DFT results

Ti6ZnGa (space group Pm-3, #200); HSE06; lowest optical phonon at the zone centre (negative if imaginary) 149.4 cm⁻¹